At the HISS level, V_O near the interface of SiO$_2$ on Si$_{0.75}$Ge$_{0.25}$(001), Si$_{0.75}$Ge$_{0.25}$ lattice-matched in plane to Si (0.4 Å from interface 1 in a-SiO$_2$, coordinated by 2 Si) (remark: one site in one model; a metastable level in HSE06; the same calculation in HSE06 missed its lab check) shows an E(+2/+1) − E$_V$, with E$_V$ of Si$_{0.75}$Ge$_{0.25}$ of 0.07 eV.
At the TASK level, a Si vacancy near the interface in a HfO$_2$/SiO$_2$/Si$_{0.75}$Ge$_{0.25}$(001) stack, Si$_{0.75}$Ge$_{0.25}$ strained to Si (IF 4, lower (001) Si$_{0.75}$Ge$_{0.25}$ face against SiO$_2$, depth 7.3 Å in Si$_{0.75}$Ge$_{0.25}$, NN: 1 Ge, 3 Si) (remark: one site in one model; one charge is only metastable; a nearby site is lower; a lower state of another sort isn't counted; includes a wider rearrangement of the stack; the carrier is trapped on other atoms nearby; the same calculation in HSE06 missed its lab check) shows an E(+1/0) − E$_V$, with E$_V$ of Si$_{0.75}$Ge$_{0.25}$ of -0.11 eV.
At the DFT (r2SCAN) level, Te on Si's site near the interface of pseudomorphic Si0.75Ge0.25 on Si(001) (d = 2.0 Å into Si from interface 1, 4 bonded Si neighbours) (remark: one site in one model; the same calculation in HSE06 missed its lab check) shows an E(+2/+1) − E$_V$, with E$_V$ of Si$_{0.75}$Ge$_{0.25}$ of 0.19 eV and an E(+1/0) − E$_V$, with E$_V$ of Si$_{0.75}$Ge$_{0.25}$ of 0.43 eV.